Calculated properties

Within DFT-HSE06, germanium substituting for silicon (Ge_Si) in YSi2 [P6/mmm] (substitution level 1/16) is found to have an average DOS within approximately ±0.4 eV of the Fermi level of 0.438 states/eV per atom. Bi substituting for Al (site 2 of 2) in D022 TiAl3 [I4/mmm] (1 in 27) was studied in r2SCAN+SOC, where its average DOS within approximately ±0.4 eV of the Fermi level equals 0.372 states/eV per atom. Within DFT-r2SCAN, La3Au2Si4 (001) [C2/m] (8.3 Å thick) is found to have a mean NN distance of 2.672 Å, a geometric slab thickness excluding atomic radii of 6.220 Å and a minimum distance between any two atoms of 2.444 Å. Within DFT-HSE06, nitrogen substituting for oxygen (N_O) (site 1 of 4) in MgNiP2O7 [C2] (substitution level 1/21) (remark: doubtful: it includes the strain energy of another functional's geometry) is found to have a ΔE_sub of 4.74 eV. Within DFT-r2SCAN, the neutral silicon vacancy (V_Si) (site 4 of 4) in Zr3NbSi4C8 [Pm] (32-site supercell) is found to have an average nearest-neighbor outward relaxation at the defect site of 0.368 Å and a largest displacement of a host atom of 0.963 Å. Within DFT-PBEsol, the neutral rhodium vacancy (V_Rh) in Sc3Rh2Al [P4/mmm] (24 atoms per supercell, pure elements as reference) is found to have an energy of formation of 2.52 eV. Within DFT-r2SCAN, Cs2CaICl3 [Immm] is found to have a mean atomic volume of 41.3 Å³ per atom. Within DFT-PBEsol, Sc4GeO8 [C2/m] is found to have a Debye temperature derived from elastic moduli of 538.6 K.